DFT results

crystal; case; functional; remark; relaxation volume (charge -1, Fermi level at the valence band top) [Å³]; relaxation volume (charge -1, Fermi level at the conduction band bottom) [Å³]; slope of the formation energy with tensile biaxial strain in the (001) plane (charge -1, Fermi level at the valence band top) [meV/%]; slope of the formation energy with tensile strain under uniaxial stress along [100] (charge -1, Fermi level at the valence band top, minimum over orientations) [meV/%]; slope of the formation energy with tensile strain under uniaxial stress along [100] (charge -1, Fermi level at the valence band top, maximum over orientations) [meV/%]
wurtzite aluminum nitride; defect pair of a nitrogen self-interstitial and scandium replacing aluminum (N_i–Sc_Al), lowest-energy structure taken separately for each charge; r2SCAN; not checked against measurements; 16.8; 10.1; -583; -209; -207